Calculations on Cs₃U₂Ge₂O₁₁ [P2₁/c] with r2SCAN+U shifted to the HSE06 gap yield an onset of direct absorption at 1 per μm of 4.74 eV, a calculated onset above band gap of 1.63 eV, an onset of direct absorption at 10 per μm of 5.04 eV, a direct absorption at 589 nm of 0.00 per μm and an efficiency of an ideal solar cell 0.5 μm thick by direct absorption of 0.1 %.

Calculations on TlCuInF₆ (thallium copper indium fluoride) [Imma] with r2SCAN+U yield a mean Bader basin volume (Tl) of 32.6 Å³, a mean Bader basin volume (Cu) of 8.7 Å³, a mean Bader basin volume (In) of 11.2 Å³ and a mean Bader basin volume (F) of 15.1 Å³.

With r2SCAN shifted to the HSE06 gap, we obtain for ThSF2 [Pmmn] a refractive index at 589 nm (along a) of 2.19, a refractive index at 589 nm (along b) of 2.37 and a refractive index at 589 nm (along c) of 2.17.

With r2SCAN, we obtain for CuPtSbSe₃ [P2₁2₁2₁] a hydrostatic bulk modulus of 50.0 GPa.